r2SCAN meta-GGA predicts that the gallium aluminum phosphide GaAlP₂ (Pmn2₁) (remark: without LO-TO splitting) has a highest zone-center phonon of 440 cm-1.
HSE06 hybrid DFT gives ZrPt2Ag (I4/mmm) (remark: without LO-TO splitting) a highest zone-center phonon of 201 cm-1.
SevenNet-0 (machine-learned potential) predicts that the lanthanum tungsten fluoride LaWF₆ (Fm3̄m) (at the lattice parameters of ScWF₆) (remark: without LO-TO splitting) has a highest zone-center phonon of 942 cm-1.
vdW-DF-cx predicts that Ba2PtO4 (Pbam) (remark: without LO-TO splitting) has a highest zone-center phonon of 551 cm-1.